Calculated properties

Q: What does PET-MAD-S 1.6 (machine-learned potential) give for K₂Sn₂CS (P3m1, No. 156) (under +6.75% shear between [11̄00] and [0001])?
A: The E_strain is 2.969 meV per atom and the shear stress is 0.345 GPa.